First-principles data

bond scission of adsorbed RuF5 that gives RuF4* and F* on ruthenium (0001)
functional: r2SCAN+rVV10//rev-vdW-DF2
remark: this method puts whole depositions too far uphill
ΔE_rxn (species adsorbed separately): -0.39 eV